Computed values

Al$_7$P$_3$As$_3$Sb in Imm2 | TM (remark: doubtful) | conduction-band effective mass 0.50 m0
MgZn6Se5Te2 in R3m, -0.8% biaxial strain in the (0001) plane | PET-OMAD-S (machine-learned potential) | volume 24 Å³/atom
CdBH$_5$ in C2/c, (001) biaxial strain, ε = -1% | hybrid DFT (HSE06) | conduction-band effective mass 0.60 m0
Y$_6$HgIn$_5$ in Cmmm | MACE-MPA-0 (machine-learned potential) | volume 27 Å³/atom
RbLaS2 in P63/mmc, fixed RbYbS2 cell | PBEsol+SOC | calculated min. direct gap 2.011 eV
UNi$_4$Zn in F$\bar{4}$3m | hybrid DFT (HSE06) | density of states within about 0.2 eV of the Fermi energy 0.600 states/eV per atom
CoCu$_4$Al$_7$ in Cmm2, at a pressure of 16 GPa | DFT (PBEsol) | density of states within about 0.4 eV of the Fermi energy 0.376 states/eV per atom
TaNbCo$_3$Cu in R3m | MACE-MPA-0 (machine-learned potential) (remark: without LO-TO splitting) | top zone-centre optical mode 350 cm⁻¹
CdZnSeTe in R3m, same cell size and shape as MgZnSeTe | DFT (PBEsol) | lowest optical-branch frequency at the BZ center (negative for an imaginary mode) 31.04 cm⁻¹
Al$_8$N$_2$AsP$_3$Sb$_2$ in C2 | LMBJ (remark: doubtful) | conduction-band effective mass 0.28 m0
Ti$_2$MnFePt$_2$Al$_2$ in P$\bar{4}$m2 | DFT (PBEsol) | a-axis length 4.234 Å | cell parameter along the c axis 5.995 Å | crystal density 10.05 g cm⁻³ | average nearest-neighbor distance 2.591 Å
Ca$_3$PbSn$_2$O$_9$ in P$\bar{3}$m1 | M06-SX | calculated electronic band gap 2.9 eV
Na$_2$MnF$_6$ in P$\bar{3}$1m, spin polarization neglected | r²SCAN+rVV10 | calculated electronic band gap 0.0 eV
ZrCo$_7$ in P$\bar{6}$m2 | PBEsol+DMFT | calculated electronic band gap 0.0 eV
Al$_5$N$_4$As in R$\bar{3}$m | hybrid DFT (HSE06) | formation energy per atom -0.9 eV per atom
GaScB2N4 in I-4m2 | PET-OMAD-S (machine-learned potential) (remark: doubtful: it relaxed to a cell whose proportions differ from the given one's by over 8%) | lowest optical-branch frequency at the BZ center (negative for an imaginary mode) -482.7 cm⁻¹
CdGeI$_4$ in C2/m | rev-vdW-DF2 | crystal density 5.342 g cm⁻³ | average nearest-neighbor distance 3.016 Å | a-axis length 15.56 Å | lattice parameter b 4.259 Å | cell parameter along the c axis 7.346 Å | conventional unit-cell parameter β 117.8 °
cobalt(II) niobate in P4$_2$/mnm | DFT (PBEsol) (remark: without LO-TO splitting) | top zone-centre optical mode 815 cm⁻¹
C2H4N4 in P21/c | HSE06+D3(BJ) | calculated min. direct gap 6.145 eV
YSc$_2$GaC in P4/mmm | MACE-MPA-0 (machine-learned potential) | formation energy per atom -0.6 eV per atom
Pb$_3$CdSe$_2$Te$_2$ in R$\bar{3}$m | DFT (PBEsol) | m$_h$* (harmonic average over directions) 0.401 m0
Ti2N2O in Cmc21 | evGW@r²SCAN | calculated electronic band gap 4.3 eV
C$_{18}$H$_{16}$S$_2$ in P2$_1$/c, at a pressure of 1.5 GPa | optB88-vdW | conduction-band effective mass 2.51 m0
MgIr$_2$Ga$_2$ in P4/mbm | PET-MAD-S 1.6 (machine-learned potential) | volume 15 Å³/atom